DFT results

- process CHClBr2(g) + e⁻ → CHClBr(g) + Br⁺(g) + 2e⁻: r2SCAN-D4//ωB97X-D3(BJ) thermochemical threshold energy at 0 K 14.19 eV
- m-ZrO2(-111) hydroxylated with 4.5 bridging OH nm⁻², tetrakis(dimethylamido)hafnium adsorbed, 1.33 nm² surface unit cell: transition-state theory on optB88-vdW//r2SCAN+rVV10 (remark: not checked against measurements; includes a rearrangement of the surface) Arrhenius activation energy of molecular desorption (250 °C) 2.59 eV, log10 of the rate constant of molecular desorption in s⁻¹ (150 °C) -5.6, log10 of the rate constant of molecular desorption in s⁻¹ (250 °C) 0.3, log10 of the rate constant of molecular desorption in s⁻¹ (350 °C) 4.3, log10 of the rate constant of molecular desorption in s⁻¹ (450 °C) 7.2